Q: What does r2SCAN meta-GGA give for tetragonal ordered Ta0.5Nb0.5N (I-4)?
A: The density is 11.73 g/cm³, the energy above competing phases is 235 meV/atom, the cohesive energy is 7.10 eV/atom and the states at Fermi level is 0.37 per eV per atom.

Q: What does vdW-DF-cx give for tetragonal TlBr2 (I-42m)?
A: The density is 5.38 g/cm³ and the energy above competing phases is 18 meV/atom.

Q: What does r2SCAN+rVV10 give for tetragonal TiCa2O4 (I4/mmm)?
A: The density is 3.71 g/cm³, the energy above competing phases is 43 meV/atom and the cohesive energy is 6.37 eV/atom.

Task: estimate the r2SCAN meta-GGA result for orthorhombic Ti9Ge (Cmcm).
Answer: density 4.92 g/cm³, energy above competing phases 55 meV/atom, cohesive energy 4.75 eV/atom and states at Fermi level 0.83 per eV per atom

Measurements on KGaO2 (Pbca) find a density of 3.78 g/cm³.
Task: estimate the r2SCAN meta-GGA result for orthorhombic potassium metagallate (KGaO2) (P212121).
Answer: density 3.90 g/cm³, energy above competing phases -140 meV/atom and cohesive energy 4.39 eV/atom

Experiment gives HoB4 (P4/mbm) a density of 6.87 g/cm³ (tetragonal, theoretical density).
Task: estimate the DFT (PBE) result for tetragonal holmium tetraboride (HoB4) (P4/mbm).
Answer: density 6.88 g/cm³, energy above competing phases -121 meV/atom and states at Fermi level 0.10 per eV per atom

Q: What does r2SCAN meta-GGA give for Sc2MgHf6 (C2/m)?
A: The density is 9.70 g/cm³, the energy above competing phases is 45 meV/atom, the cohesive energy is 5.29 eV/atom and the states at Fermi level is 0.76 per eV per atom.

Task: estimate the r2SCAN+U result for tetragonal MnOF (I-42d).
Answer: density 4.62 g/cm³ and energy above competing phases 6 meV/atom

Q: What does r2SCAN meta-GGA give for tetragonal HgCuKS2 (I-4m2)?
A: The density is 5.44 g/cm³, the energy above competing phases is 134 meV/atom and the cohesive energy is 2.75 eV/atom.

Q: What does r2SCAN meta-GGA give for RbPaO3 (Pm-3m)?
A: The density is 7.19 g/cm³, the energy above competing phases is -161 meV/atom and the cohesive energy is 6.49 eV/atom.

Q: What does r2SCAN meta-GGA give for AgAuP3 (C2/m)?
A: The density is 6.84 g/cm³, the energy above competing phases is -7 meV/atom and the cohesive energy is 3.40 eV/atom.

Q: What does r2SCAN meta-GGA give for cubic IrSnK2O6 (Fm-3m)?
A: The density is 6.41 g/cm³, the energy above competing phases is 80 meV/atom and the cohesive energy is 4.30 eV/atom.

Task: estimate the r2SCAN meta-GGA result for monoclinic V3Mn2O8 (C2/m).
Answer: density 4.65 g/cm³, energy above competing phases 31 meV/atom and cohesive energy 5.75 eV/atom

Task: estimate the r2SCAN meta-GGA result for tetragonal ZnPd2Ti (I4/mmm).
Answer: density 9.30 g/cm³, energy above competing phases -22 meV/atom, cohesive energy 4.21 eV/atom and states at Fermi level 0.31 per eV per atom

Task: estimate the r2SCAN meta-GGA result for tetragonal AuCeSb2 (P4/nmm).
Answer: density 9.42 g/cm³, energy above competing phases 21 meV/atom, cohesive energy 3.93 eV/atom and states at Fermi level 0.43 per eV per atom

Q: What does r2SCAN meta-GGA give for wurtz-stannite CdCu2SiSe4?
A: The density is 5.40 g/cm³, the energy above competing phases is -3 meV/atom and the cohesive energy is 3.43 eV/atom.